At the BLYP level, Cs2PbClI3Br2 (Fmm2) (remark: doubtful: it includes the strain energy of another functional's geometry) shows a mixing enthalpy with respect to I4mm Cs2PbClBr5 and I4mm Cs2PbClI5 of 0.896 meV/atom.